Calculated properties

According to the RPA on the volume (on r2SCAN's orbitals), AuScO2 (P63/mmc) has an equilibrium volume V0 within the random phase approximation (RPA) of 13.86 Å³ per atom.

At the the RPA on the volume (on r2SCAN's orbitals) level, layered LiMoO2 (R-3m) shows an equilibrium volume V0 within the random phase approximation (RPA) of 8.95 Å³ per atom.